Computed values

[r2SCAN+rVV10] polar orthorhombic (Pca21) HfO2 with Ba on 6.25% of the cation sites and compensating vacancies on 3.12% of the O sites, (001) film at -2% biaxial strain, one quasi-random Hf30Ba2O62 cell: Born effective charge Z* of Ba (average) = 2.88 e, Born effective charge Z* of Hf (average) = 5.16 e, Born effective charge Z* of O (average) = -2.59 e